First-principles data

InSbSe$_{3}$ [P2$_{1}$/m]
functional: r2SCAN+rVV10
magnetic moment per atom: 0.00 μ_B/atom

In$_{2}$GeTe [I$\bar{4}$2d]
functional: r²SCAN
r2SCAN-BTE κ$_{l}$ ∥ a at 300 K: 5.72 W/m·K
κ$_{L}$ along b at 300 K (r2SCAN, phonon BTE): 5.72 W/m·K
c-axis lattice thermal conductivity at 300 K from the Boltzmann transport equation with r2SCAN: 5.18 W/m·K
phonon MFP at 50% of cumulative κ$_{L}$ at 300 K from the Boltzmann transport equation with r2SCAN: 101.9 nm
mean κ$_{lat}$ at 300 K with no phonon–isotope scattering (r2SCAN phonon BTE): 5.61 W/m·K
fractional four-phonon contribution to the inverse lifetime of heat-carrying phonons at 300 K from Boltzmann transport theory at the r2SCAN level: 20.0 %

In$_{2}$Co$_{21}$B$_{6}$ [Fm$\bar{3}$m], (110) surface plane
functional: r²SCAN
workfunction: 4.43 eV

AlNb$_{2}$B$_{6}$ [P6/mmm]
functional: G0W0@r2SCAN
excited-electron lifetime at 2 eV from one-shot GW: 10.0 fs
G0W0 electron inelastic mean free path at 2 eV: 5.3 nm
G0W0 electron inelastic mean free path at 5 eV: 1.3 nm
τ$_{h}$ at 2 eV (G₀W₀): 12.7 fs
hot-hole inelastic mean free path λ$_{h}$ at 2 eV from one-shot GW: 8.8 nm

Cd4BeS5 [I-4]
functional: Boltzmann equation in r2SCAN
r2SCAN Boltzmann-transport lattice thermal conductivity anisotropy (highest/lowest direction) at 300 K: 1.23
worst-direction phonon thermal conductivity k$_{ph}$ at 300 K (Boltzmann transport, r2SCAN): 5.11 W/m·K
mean phonon Γ/ω (r2SCAN, 300 K): 1.2 %
κ$_{l}$,avg (300 K, phonon BTE, r2SCAN): 5.90 W/m·K

purple plague (Al$_{2}$Au) [Fm$\bar{3}$m]
functional: phonons alone in r2SCAN, at 300 K
electron MFP at 300 K from r²SCAN: 18.3 nm

Cd$_{7}$MgO$_{8}$ [P3m1]
functional: r2SCAN with the gap of HSE06, with independent particles
Im(ñ) of the film at 532 nm: 0.48
real part of the film's complex refractive index at 532 nm: 2.13

CuNa$_{2}$P$_{2}$O$_{7}$ [C2/c]
functional: r2SCAN+U
incompressibility: 49 GPa

SnTi$_{3}$O$_{8}$ [P2]
functional: r²SCAN
CBM effective mass: 1.71 mₑ

RuMn$_{4}$V$_{5}$ [P4/mmm], no spin
functional: r²SCAN
G: 131 GPa
Young's modulus: 337 GPa

InI2 [Pnna]
functional: HSE06
magnetic moment per atom: 0.00 μ_B/atom

Ni$_{3}$Si [Pm$\bar{3}$m]
functional: anisotropic Eliashberg theory in r2SCAN
anisotropic Eliashberg Tc with the r2SCAN functional (incl. SOC correction, if any): 0.0 K

Sr3AsP2 [P-62m]
functional: r2SCAN+rVV10
G: 28 GPa
Young's modulus: 70 GPa

Ta$_{3}$Se [P4/nmm]
functional: rev-vdW-DF2
magnetic moment per atom: 0.00 μ_B/atom

MoFeLiO$_{4}$Cl [P2$_{1}$/m]
functional: r2SCAN+U
formation energy from the elements: -1.91 eV per atom

CaSrO$_{2}$ [P4/mmm]
functional: Boltzmann equation in r2SCAN
r2SCAN Boltzmann-transport lattice thermal conductivity anisotropy (highest/lowest direction) at 300 K: 1.12
worst-direction phonon thermal conductivity k$_{ph}$ at 300 K (Boltzmann transport, r2SCAN): 6.28 W/m·K
mean phonon Γ/ω (r2SCAN, 300 K): 6.4 %
κ$_{l}$,avg (300 K, phonon BTE, r2SCAN): 6.80 W/m·K

Si$_{2}$CN$_{4}$ [Aea2]
functional: HSE06
electronic dielectric constant: 3.27
min. optical phonon freq. (Γ point): 104 cm-1
highest Γ-point phonon frequency including LO–TO splitting: 2515 cm-1

Ti$_{2}$CS MAX phase
functional: r²SCAN
smallest principal value of the plasma frequency tensor: 2.43 eV
maximum plasma frequency over all directions: 2.85 eV
plasma frequency along the a axis: 2.85 eV
plasma frequency ω$_{p}$ along b: 2.85 eV
ω$_{p}$,c: 2.43 eV
rms electron velocity at the Fermi level: 3.89 10⁵ m/s

MgCa$_{3}$Te$_{4}$ [R$\bar{3}$m]
functional: DD-r2SCANH with spin-orbit coupling
theoretical electronic band gap: 2.56 eV

GaNaO$_{2}$ [Pna2$_{1}$]
functional: r²SCAN
formation energy from the elements: -2.06 eV per atom

Ti4V3 [P21/m]
functional: r²SCAN
incompressibility: 112 GPa

SnHgCu$_{2}$Te$_{4}$ [I$\bar{4}$2m]
functional: r2SCAN+rVV10
localized surface plasmon resonance quality factor −ε$_{1}$/ε$_{2}$ at 250 nm: 0.123

AlPt$_{3}$ [Pm$\bar{3}$m], (110) surface plane
functional: r²SCAN
workfunction: 4.82 eV

beta-TeO$_{3}$
functional: an independent-particle absorption spectrum (r2SCAN, shifted to HSE06's gap)
theoretical absorption onset offset E$_{onset}$ − E$_{g}$: 0.27 eV
birefringence at 589 nm: 0.062
n(589 nm): 2.26

ZnCd$_{3}$S$_{4}$ [P$\bar{4}$3m]
functional: HSE06
lattice thermal conductivity (LTC) along the highest-LTC direction, HSE06-BTE, 300 K: 13.22 W/m·K

Rh$_{3}$S$_{8}$ [R$\bar{3}$]
functional: r²SCAN
incompressibility: 108 GPa

Re$_{3}$Ta$_{5}$ [P4/mmm]
functional: r²SCAN
incompressibility: 273 GPa

Ruddlesden-Popper ZrBa$_{2}$O$_{4}$ [I4/mmm]
functional: HSE06
theoretical electronic band gap: 4.60 eV

Be$_{13}$Er [Fm$\bar{3}$c]
functional: r²SCAN
formation energy from the elements: -0.20 eV per atom

AlPt$_{2}$Y [Fm$\bar{3}$m]
functional: r²SCAN
magnetic moment per atom: 0.00 μ_B/atom

AgSbTe [C2/m]
functional: r²SCAN
cell volume per atom: 29.6 Å^3/atom

Al$_{3}$AgAs$_{2}$Se$_{2}$ [P$\bar{4}$m2]
functional: HSE06
theoretical direct gap E$_{g}$^dir: 2.06 eV
theoretical electronic band gap E$_{g}$ with SOC included: 1.99 eV
ρ: 4.31 g cm⁻³
decomposition energy (negative if stable): 18 meV atom⁻¹